Relaxed structures from a DFT study of an adatom of Ti on free-standing monolayer WSe2 (2H) under 4% biaxial tension

They can include metastable forms and reference structures, such as a clean host or a free molecule. Learned potentials proposed many of the starting structures, and made any amorphous part.

A slab (Se72TiW36), relaxed in HSE06:
109
Lattice="20.5122 0 0 -10.2561 17.7641 0 0 0 19" pbc="T T F"
Se -1.702 5.203 7.779
Se -8.287 16.63 7.763
Se 4.897 16.636 7.779
Se 3.468 1.966 7.883
Se 6.868 1.973 7.887
Se 10.258 1.972 7.884
Se 13.667 1.964 7.891
Se 17.114 1.958 7.913
Se -0.006 2.105 7.905
Se 5.146 4.94 7.891
Se 8.56 4.935 7.884
Se 11.973 4.931 7.893
Se 15.389 4.945 7.892
Se 1.734 4.977 7.896
Se 3.438 7.909 7.88
Se 6.852 7.887 7.887
Se 10.263 7.884 7.883
Se 13.677 7.895 7.883
Se -3.428 7.962 7.885
Se 0.03 7.973 7.88
Se 5.125 10.831 7.88
Se 8.551 10.838 7.891
Se 11.981 10.83 7.886
Se -5.105 10.851 7.874
Se -1.7 10.872 7.878
Se 1.707 10.857 7.879
Se -6.773 13.747 7.88
Se -3.393 13.802 7.881
Se -0.009 13.801 7.878
Se 3.365 13.751 7.88
Se 6.81 13.773 7.896
Se 10.285 13.778 7.883
Se 8.427 16.714 7.904
Se -5.032 16.755 7.878
Se -1.692 16.76 7.874
Se 1.648 16.752 7.885
W 18.898 0.93 9.502
W 11.964 2.948 9.504
W 1.8 2.997 9.502
W 5.157 2.956 9.502
W 8.565 2.966 9.504
W 15.362 2.972 9.503
W -1.677 3.451 9.502
W 6.857 5.918 9.505
W 10.262 5.918 9.505
W 13.686 5.929 9.504
W -3.412 6.001 9.504
W 0 6.027 9.504
W 3.44 5.954 9.504
W -5.135 8.906 9.504
W -1.697 8.926 9.505
W 1.736 8.911 9.505
W 5.14 8.875 9.505
W 8.559 8.867 9.505
W 11.97 8.864 9.504
W -6.799 11.799 9.503
W -3.404 11.837 9.504
W 0.001 11.843 9.505
W 3.407 11.805 9.505
W 6.819 11.806 9.504
W 10.274 11.82 9.502
W -8.468 14.708 9.501
W 8.558 14.707 9.502
W -5.083 14.778 9.502
W -1.696 14.794 9.504
W 1.678 14.77 9.505
W 5.035 14.751 9.504
Ti -9.728 17.476 9.502
W 6.426 17.489 9.503
W -6.71 17.741 9.501
W 3.353 17.718 9.504
W -3.36 17.752 9.503
W -0.024 17.758 9.504
Se 3.468 1.966 11.119
Se 6.867 1.973 11.119
Se 10.258 1.972 11.125
Se 13.668 1.964 11.116
Se 17.116 1.958 11.091
Se -0.006 2.107 11.098
Se 5.146 4.938 11.117
Se 8.56 4.934 11.126
Se 11.973 4.931 11.117
Se 15.39 4.944 11.116
Se 1.733 4.975 11.11
Se 3.438 7.908 11.13
Se 6.852 7.887 11.123
Se 10.263 7.884 11.126
Se 13.677 7.896 11.125
Se -3.429 7.961 11.124
Se 0.029 7.972 11.13
Se 5.126 10.831 11.13
Se 8.552 10.839 11.117
Se 11.98 10.832 11.12
Se -5.106 10.851 11.134
Se -1.701 10.872 11.133
Se 1.707 10.857 11.133
Se -6.774 13.748 11.124
Se -3.395 13.803 11.126
Se -0.01 13.801 11.133
Se 3.366 13.752 11.13
Se 6.812 13.775 11.11
Se 10.285 13.778 11.119
Se 8.425 16.714 11.099
Se -5.034 16.755 11.126
Se -1.693 16.761 11.134
Se 1.648 16.753 11.124
Se -1.702 5.201 11.226
Se -8.285 16.629 11.237
Se 4.898 16.636 11.228

A slab (Se72TiW36, charge -1, net moment 3 μB), relaxed in HSE06:
109
Lattice="20.5122 0 0 -10.2561 17.7641 0 0 0 19" pbc="T T F"
Se 3.437 1.984 7.102
Se 6.844 1.976 7.103
Se 10.256 1.975 7.097
Se 13.668 1.976 7.103
Se 17.075 1.984 7.101
Se -1.716 4.945 7.105
Se 1.717 4.944 7.105
Se 5.134 4.938 7.104
Se 8.549 4.935 7.098
Se 11.963 4.935 7.097
Se 15.378 4.938 7.103
Se -3.42 7.9 7.096
Se 0 7.897 7.1
Se 3.421 7.9 7.096
Se 6.839 7.893 7.098
Se 10.256 7.892 7.098
Se 13.673 7.893 7.097
Se 8.546 10.848 7.104
Se 11.966 10.848 7.104
Se -5.124 10.851 7.096
Se -1.708 10.856 7.094
Se 1.708 10.856 7.095
Se 5.124 10.851 7.096
Se -6.831 13.804 7.105
Se -3.416 13.814 7.1
Se 0 13.814 7.094
Se 3.416 13.814 7.1
Se 6.832 13.804 7.106
Se 10.256 13.795 7.102
Se -5.115 16.777 7.105
Se -1.703 16.775 7.095
Se 1.704 16.775 7.096
Se 5.115 16.777 7.105
Se 0 1.98 7.152
Se -8.54 16.773 7.152
Se 8.541 16.773 7.153
W 3.465 0.029 8.725
W 10.256 0 8.709
W 17.048 0.029 8.725
W 1.758 2.984 8.726
W 5.138 2.966 8.72
W 8.553 2.964 8.712
W 11.96 2.964 8.712
W 15.374 2.966 8.72
W 18.754 2.984 8.726
W -3.425 5.935 8.713
W 0 5.928 8.716
W 3.425 5.935 8.714
W 6.844 5.924 8.712
W 10.256 5.921 8.711
W 13.669 5.924 8.712
W -5.129 8.881 8.709
W -1.711 8.886 8.709
W 1.711 8.886 8.71
W 5.129 8.881 8.71
W 8.548 8.875 8.712
W 11.965 8.874 8.712
W -6.828 11.829 8.713
W -3.415 11.838 8.709
W 0 11.842 8.708
W 3.415 11.838 8.71
W 6.829 11.829 8.714
W 10.256 11.831 8.721
W 8.551 14.749 8.727
W 11.962 14.748 8.725
W -5.121 14.799 8.716
W -1.704 14.801 8.709
W 1.704 14.801 8.709
W 5.122 14.799 8.716
W -3.403 17.762 8.713
W 3.403 17.762 8.713
W 0 -0.001 8.757
Se -0.001 2.042 10.317
Se 3.446 1.988 10.344
Se 6.852 1.974 10.326
Se 10.256 1.973 10.324
Se 13.66 1.975 10.326
Se 17.066 1.989 10.344
Se 5.137 4.946 10.326
Se 8.55 4.936 10.326
Se 11.962 4.936 10.326
Se 15.376 4.946 10.326
Se -1.723 4.962 10.33
Se 1.722 4.962 10.33
Se -3.421 7.905 10.325
Se 0 7.904 10.322
Se 3.421 7.905 10.325
Se 6.838 7.894 10.325
Se 10.256 7.89 10.326
Se 13.675 7.894 10.324
Se -5.12 10.848 10.325
Se 5.12 10.848 10.325
Se 8.541 10.842 10.326
Se 11.972 10.842 10.326
Se -1.707 10.857 10.323
Se 1.707 10.857 10.323
Se -6.819 13.79 10.329
Se -3.41 13.811 10.322
Se 0 13.813 10.323
Se 3.41 13.811 10.322
Se 6.819 13.791 10.33
Se 10.257 13.785 10.344
Se -8.485 16.741 10.316
Se 8.486 16.744 10.316
Se -5.096 16.774 10.329
Se -1.699 16.773 10.325
Se 1.7 16.773 10.325
Se 5.097 16.774 10.33
Ti -10.253 17.761 11.906

A slab (Se72TiW36, charge +2, net moment 2 μB), relaxed in rev-vdW-DF2:
109
Lattice="20.6193 0 0 -10.3097 17.8569 0 0 0 19" pbc="T T F"
Se 3.45 1.991 7.125
Se 6.879 1.99 7.112
Se 10.311 1.988 7.103
Se 13.742 1.99 7.112
Se 17.17 1.991 7.125
Se -1.727 4.958 7.122
Se 1.728 4.957 7.122
Se 5.164 4.961 7.112
Se 8.595 4.961 7.102
Se 12.025 4.962 7.102
Se 15.457 4.961 7.112
Se -3.441 7.935 7.105
Se 0.001 7.929 7.11
Se 3.442 7.935 7.105
Se 6.878 7.933 7.103
Se 10.31 7.932 7.102
Se 13.742 7.934 7.103
Se -5.157 10.908 7.105
Se -1.72 10.911 7.103
Se 1.72 10.911 7.103
Se 5.158 10.908 7.105
Se 8.595 10.904 7.113
Se 12.025 10.904 7.112
Se -6.878 13.881 7.123
Se -3.442 13.892 7.11
Se 0 13.89 7.103
Se 3.443 13.891 7.11
Se 6.879 13.88 7.123
Se 10.31 13.872 7.125
Se -5.151 16.873 7.122
Se -1.716 16.868 7.105
Se 1.717 16.868 7.105
Se 5.152 16.873 7.123
Se 0 1.993 7.161
Se -8.583 16.859 7.161
Se 8.583 16.859 7.162
W 10.31 0.005 8.742
W 8.598 2.982 8.744
W 12.023 2.982 8.744
W 6.882 5.954 8.744
W 10.31 5.952 8.742
W 13.738 5.954 8.744
W -1.721 8.927 8.742
W 1.722 8.927 8.742
W 5.16 8.925 8.742
W 8.594 8.919 8.745
W 12.026 8.919 8.744
W 15.46 8.925 8.742
W -3.439 11.902 8.742
W 0 11.904 8.739
W 3.439 11.902 8.742
W -1.717 14.883 8.742
W 1.718 14.883 8.742
W 0 -0.001 8.784
W 3.468 0.025 8.777
W 6.886 0.007 8.75
W 13.734 0.007 8.751
W 17.153 0.025 8.777
W 1.756 2.989 8.776
W 5.17 2.984 8.76
W 15.451 2.984 8.761
W 18.864 2.99 8.777
W 0.001 5.948 8.755
W 3.45 5.959 8.75
W 17.171 5.959 8.75
W 6.873 11.889 8.751
W 10.31 11.887 8.761
W 13.747 11.889 8.751
W 8.599 14.84 8.777
W 12.022 14.841 8.776
W -5.157 14.882 8.755
W 5.157 14.881 8.756
Se 0 2.04 10.386
Se 3.473 2.004 10.413
Se 6.895 1.99 10.389
Se 10.31 1.987 10.382
Se 13.725 1.99 10.389
Se 17.147 2.005 10.414
Se -1.736 4.991 10.395
Se 1.736 4.991 10.395
Se 5.172 4.975 10.389
Se 8.598 4.963 10.383
Se 12.022 4.963 10.383
Se 15.449 4.975 10.389
Se -3.442 7.945 10.383
Se 0.001 7.943 10.381
Se 3.442 7.945 10.383
Se 6.876 7.934 10.382
Se 10.31 7.928 10.383
Se 13.743 7.934 10.382
Se -5.149 10.902 10.383
Se -1.717 10.912 10.377
Se 1.718 10.912 10.377
Se 5.15 10.902 10.383
Se 8.587 10.89 10.39
Se 12.033 10.89 10.389
Se 10.31 13.846 10.414
Se -6.854 13.857 10.395
Se -3.43 13.884 10.381
Se 0 13.887 10.377
Se 3.43 13.884 10.382
Se 6.855 13.857 10.396
Se -8.541 16.836 10.386
Se 8.542 16.835 10.386
Se -5.118 16.864 10.395
Se -1.707 16.864 10.382
Se 1.708 16.864 10.383
Se 5.119 16.864 10.395
Ti -10.309 17.854 11.898

A slab (Se72TiW36, charge +1, net moment 3 μB), relaxed in rev-vdW-DF2:
109
Lattice="20.6193 0 0 -10.3097 17.8569 0 0 0 19" pbc="T T F"
Se 3.45 1.992 7.125
Se 6.877 1.988 7.117
Se 10.31 1.987 7.108
Se 13.743 1.988 7.117
Se 17.169 1.991 7.125
Se -1.724 4.957 7.128
Se 1.724 4.958 7.128
Se 5.161 4.961 7.118
Se 8.594 4.961 7.108
Se 12.025 4.961 7.108
Se 15.459 4.96 7.118
Se -3.439 7.937 7.11
Se 0 7.93 7.117
Se 3.439 7.937 7.11
Se 6.876 7.934 7.109
Se 10.31 7.933 7.108
Se 13.743 7.934 7.109
Se -5.155 10.909 7.109
Se -1.719 10.911 7.109
Se 1.719 10.912 7.109
Se 5.155 10.909 7.11
Se 8.594 10.907 7.118
Se 12.026 10.907 7.118
Se -6.878 13.884 7.127
Se -3.441 13.891 7.116
Se 0 13.889 7.109
Se 3.441 13.891 7.116
Se 6.878 13.884 7.128
Se 10.309 13.872 7.125
Se -5.154 16.871 7.127
Se -1.716 16.866 7.109
Se 1.716 16.866 7.109
Se 5.154 16.87 7.128
Se 0 1.968 7.196
Se -8.605 16.872 7.196
Se 8.605 16.872 7.196
W 10.31 0.003 8.745
W 8.597 2.981 8.748
W 12.022 2.981 8.748
W 6.881 5.954 8.748
W 10.31 5.952 8.746
W 13.738 5.954 8.748
W -1.721 8.929 8.747
W 1.721 8.929 8.747
W 5.158 8.926 8.746
W 8.593 8.92 8.748
W 12.026 8.92 8.748
W 15.462 8.926 8.745
W -3.437 11.901 8.746
W 0 11.904 8.744
W 3.437 11.901 8.747
W -1.716 14.882 8.746
W 1.716 14.882 8.747
W 3.473 0.035 8.778
W 6.886 0.003 8.753
W 13.733 0.002 8.753
W 17.146 0.035 8.778
W 1.767 2.99 8.778
W 5.166 2.982 8.763
W 15.454 2.982 8.763
W 18.852 2.989 8.779
W 0 5.951 8.761
W 3.446 5.962 8.754
W 17.174 5.961 8.753
W 6.869 11.891 8.754
W 10.31 11.892 8.763
W 13.75 11.891 8.753
W 8.603 14.831 8.778
W 12.016 14.831 8.778
W -5.155 14.88 8.76
W 5.155 14.88 8.761
W 0 -0.001 8.857
Se 3.472 2.004 10.421
Se 6.892 1.988 10.39
Se 10.31 1.985 10.384
Se 13.727 1.988 10.39
Se 17.147 2.004 10.422
Se 0 2.079 10.427
Se -1.736 4.989 10.398
Se 1.736 4.989 10.398
Se 5.168 4.974 10.39
Se 8.596 4.963 10.385
Se 12.023 4.963 10.385
Se 15.451 4.973 10.39
Se -3.441 7.945 10.385
Se 0 7.944 10.385
Se 3.441 7.945 10.386
Se 6.875 7.935 10.384
Se 10.31 7.93 10.385
Se 13.745 7.935 10.384
Se -5.149 10.904 10.385
Se -1.717 10.913 10.382
Se 1.717 10.913 10.382
Se 5.149 10.904 10.386
Se 8.586 10.894 10.39
Se 12.033 10.894 10.39
Se 10.31 13.848 10.421
Se -6.856 13.859 10.398
Se -3.429 13.884 10.385
Se 0 13.887 10.382
Se 3.429 13.884 10.385
Se 6.856 13.858 10.398
Se -8.508 16.816 10.426
Se 8.508 16.816 10.426
Se -5.121 16.864 10.397
Se -1.708 16.864 10.385
Se 1.708 16.864 10.385
Se 5.12 16.864 10.398
Ti 0.001 -0.002 11.892

A slab (Se72TiW36, net moment 2 μB), relaxed in rev-vdW-DF2:
109
Lattice="20.6193 0 0 -10.3097 17.8569 0 0 0 19" pbc="T T F"
Se 10.309 1.988 7.144
Se 8.594 4.962 7.143
Se 12.024 4.962 7.143
Se -3.439 7.942 7.143
Se 3.438 7.941 7.143
Se 6.876 7.935 7.145
Se 10.309 7.933 7.143
Se 13.743 7.935 7.145
Se -5.153 10.909 7.144
Se -1.718 10.913 7.143
Se 1.717 10.913 7.143
Se 5.151 10.909 7.143
Se -0.001 13.888 7.143
Se -1.714 16.864 7.143
Se 1.713 16.864 7.143
Se 0 1.972 7.241
Se 3.455 1.995 7.153
Se 6.878 1.988 7.154
Se 13.74 1.988 7.154
Se 17.163 1.995 7.153
Se -1.726 4.965 7.161
Se 1.725 4.965 7.161
Se 5.16 4.963 7.154
Se 15.458 4.963 7.154
Se -0.001 7.935 7.152
Se 8.591 10.906 7.155
Se 12.027 10.906 7.155
Se -6.874 13.881 7.162
Se -3.438 13.89 7.152
Se 3.437 13.89 7.152
Se 6.872 13.881 7.161
Se 10.309 13.867 7.153
Se -8.602 16.872 7.241
Se -5.148 16.869 7.161
Se 5.147 16.869 7.161
Se 8.601 16.871 7.241
W 3.488 0.046 8.808
W 6.891 -0.001 8.785
W 10.309 0.002 8.778
W 13.727 -0.001 8.785
W 17.13 0.045 8.808
W 1.783 2.999 8.807
W 5.163 2.982 8.795
W 8.598 2.983 8.781
W 12.02 2.983 8.781
W 15.455 2.981 8.795
W 18.835 2.999 8.807
W -3.445 5.969 8.785
W -0.001 5.957 8.792
W 3.444 5.969 8.785
W 6.882 5.956 8.781
W 10.309 5.953 8.779
W 13.736 5.956 8.781
W -1.722 8.933 8.779
W 1.72 8.933 8.779
W 5.156 8.928 8.778
W 8.593 8.919 8.781
W 12.025 8.919 8.781
W 15.462 8.928 8.778
W -6.864 11.89 8.785
W -3.435 11.9 8.78
W -0.001 11.905 8.778
W 3.433 11.9 8.78
W 6.862 11.89 8.785
W 10.309 11.895 8.796
W 8.604 14.813 8.808
W 12.014 14.814 8.808
W -5.152 14.879 8.793
W -1.714 14.881 8.779
W 1.712 14.881 8.779
W 5.151 14.879 8.793
W -0.001 0 8.902
Se 6.892 1.987 10.418
Se 10.309 1.986 10.414
Se 13.726 1.987 10.418
Se 0 2.098 10.447
Se -1.737 4.994 10.426
Se 1.736 4.995 10.426
Se 5.167 4.976 10.418
Se 8.596 4.963 10.416
Se 12.023 4.963 10.416
Se 15.452 4.976 10.418
Se -3.441 7.949 10.417
Se -0.001 7.948 10.414
Se 3.44 7.949 10.417
Se 6.874 7.936 10.414
Se 10.309 7.931 10.417
Se 13.745 7.936 10.414
Se -5.147 10.904 10.417
Se -1.716 10.914 10.414
Se 1.715 10.914 10.414
Se 5.146 10.903 10.417
Se 8.584 10.895 10.418
Se 12.035 10.895 10.418
Se -6.853 13.856 10.427
Se -3.427 13.883 10.415
Se -0.001 13.886 10.414
Se 3.426 13.883 10.414
Se 6.852 13.856 10.427
Se -8.494 16.809 10.447
Se 8.494 16.809 10.445
Se -5.117 16.864 10.427
Se -1.707 16.862 10.417
Se 1.705 16.862 10.417
Se 5.115 16.864 10.427
Se 3.474 2.006 10.454
Se 17.145 2.006 10.453
Se 10.309 13.846 10.454
Ti -0.001 0.004 11.857

A slab (Se72TiW36, charge -1, net moment 1 μB), relaxed in rev-vdW-DF2:
109
Lattice="20.6193 0 0 -10.3097 17.8569 0 0 0 19" pbc="T T F"
Se 17.246 1.948 7.625
Se 6.871 1.994 7.63
Se 10.309 1.986 7.583
Se 13.763 1.974 7.574
Se 0.112 2.209 7.62
Se 1.767 5.037 7.635
Se 5.165 4.96 7.646
Se 8.595 4.963 7.605
Se 12.035 4.956 7.582
Se 15.482 4.951 7.574
Se -1.709 5.064 7.56
Se 6.88 7.932 7.619
Se 10.309 7.932 7.605
Se 13.744 7.936 7.583
Se -3.44 7.977 7.569
Se 0.013 7.973 7.595
Se 3.45 7.956 7.615
Se -5.162 10.93 7.585
Se -1.727 10.933 7.58
Se 1.71 10.917 7.592
Se 5.144 10.891 7.615
Se 8.596 10.904 7.645
Se 12.019 10.909 7.629
Se 6.831 13.808 7.635
Se -3.466 13.906 7.612
Se -0.022 13.886 7.58
Se 3.411 13.859 7.595
Se 8.452 16.656 7.619
Se 1.681 16.848 7.569
Se 5.069 16.804 7.56
Se -1.737 16.863 7.585
Se 3.453 1.963 7.721
Se -6.919 13.923 7.695
Se 10.336 13.885 7.72
Se -5.208 16.888 7.696
Se -8.85 17.014 8.074
W 19.918 0.405 9.195
W 8.612 2.981 9.239
W 12.042 2.965 9.208
W 15.486 2.964 9.209
W -1.674 3.145 9.224
W 10.323 5.945 9.23
W 13.763 5.945 9.208
W -3.439 6.004 9.204
W 0.005 6.016 9.246
W -5.155 8.941 9.212
W 12.034 8.909 9.238
W -1.723 8.958 9.216
W 1.721 8.955 9.24
W -3.439 11.907 9.227
W -0.011 11.911 9.221
W 3.414 11.889 9.24
W 5.102 14.845 9.246
W -1.721 14.881 9.227
W 1.69 14.87 9.216
W 6.748 17.734 9.223
W 3.391 17.833 9.204
W -0.011 17.851 9.212
W 6.911 0.002 9.258
W 5.189 2.991 9.301
W 1.836 3.129 9.323
W 3.459 6.008 9.276
W 6.893 5.958 9.257
W 5.159 8.926 9.255
W 8.596 8.909 9.256
W -6.856 11.871 9.257
W 6.836 11.857 9.275
W 10.314 11.868 9.301
W 8.517 14.702 9.322
W -5.142 14.874 9.296
W 3.499 0.028 9.42
W 12.035 14.813 9.42
Se 13.762 1.973 10.834
Se 17.22 1.962 10.807
Se 12.054 4.945 10.845
Se 15.482 4.953 10.835
Se -3.445 7.969 10.848
Se 1.686 16.856 10.848
Se 6.93 1.988 10.898
Se 10.336 1.977 10.851
Se 5.187 4.995 10.909
Se 8.621 4.958 10.877
Se -1.75 5.081 10.879
Se 1.744 5.108 10.935
Se 6.882 7.932 10.893
Se 10.326 7.912 10.876
Se 13.766 7.917 10.851
Se -0.01 7.991 10.87
Se 3.438 7.983 10.898
Se -5.132 10.89 10.871
Se -1.722 10.924 10.859
Se 1.694 10.927 10.874
Se 5.115 10.888 10.898
Se 8.577 10.867 10.908
Se 12.053 10.861 10.897
Se -6.797 13.776 10.945
Se 6.759 13.793 10.935
Se -3.406 13.871 10.884
Se -0.012 13.887 10.86
Se 3.384 13.87 10.87
Se 5.034 16.831 10.879
Se -5.019 16.855 10.945
Se -1.687 16.856 10.871
Se 3.503 2.05 10.983
Se 0.021 2.321 10.985
Se 10.286 13.799 10.983
Se 8.31 16.679 10.982
Se -8.103 16.583 11.312
Ti -10.165 17.773 11.44
